DFT results

Crystal  Space group  System  Theory  Result  lab value
rock-salt CTa  No. 225  uniaxial strain ∥ [110]: +1.5%  PBEsol  electron-phonon coupling constant λ 0.789; electrons' mean free path at 300 K 4.537 nm  unstrained CTa (Fm-3m): electron–phonon coupling constant = 0.62
Au4Mg3Y  No. 123  -  PBEsol  energy of formation -0.7 eV per atom  -
NbSi8VW2  No. 123  -  PBEsol  lowest optical phonon at the zone centre (negative if imaginary) 91.73 cm⁻¹; resistivity from phonons at 300 K (in the basal plane) 12.87 μΩ cm; resistivity from phonons at 300 K (along c) 41.24 μΩ cm; electron-phonon coupling constant λ 0.179; electrons' mean free path at 300 K 12.94 nm  -
B3RbS5  No. 1  -  PBEsol  static permittivity 6  -
Nb5V  No. 12  -  LDA  density of states within about 0.2 eV of the Fermi level 1.568 states/eV per atom  -
Ba4Hf3O10  No. 139  [100], [001] shear strain component = +1.5%  PBEsol  computed band gap 3.6 eV  -
BaGa2Pd2Sr  No. 164  -  HSE06  bulk modulus 43 GPa  -
SnSi3CGe3  Pmm2  -  r2SCAN  energy of formation 0.2 eV per atom  -
BaCu4Pt  No. 187  -  HSE06  lowest optical phonon at the zone centre (negative if imaginary) 63.34 cm⁻¹  -
VRuCu2  P4/mmm  -  SOGGA  density of states within about 0.2 eV of the Fermi level 0.763 states/eV per atom; mean Fermi velocity 2.921 10⁵ m/s; shear modulus (Hill average) 77.63 GPa; Young's modulus (Hill average) 209.1 GPa; elastic constant C11 293.9 GPa; elastic constant C12 243.2 GPa  -
As3ScSe2Te4  No. 160  -  r2SCAN+SOC  mean electron mass 0.11 electron masses  -
AtSSb  No. 11  -  LDA+SOC  energy of formation -0.2 eV per atom  -
AgAlCdTe3  No. 8  -  TM  mean electron mass 0.11 electron masses  -
As2B3InP2  No. 38  -  HSE06  elastic Debye temperature 510.9 K  -
Au5Rh3Ti4  No. 12  -  r2SCAN+rVV10  energy of formation -0.5 eV per atom  -
Sc3Pt2Zn  P4/mmm  -  HSE06  elastic constant C44 61.88 GPa; Poisson's ratio (Hill average) 0.288; longitudinal speed of sound in a polycrystal 4.562 km/s; transverse speed of sound in a polycrystal 2.491 km/s; elastic Debye temperature 315.1 K  -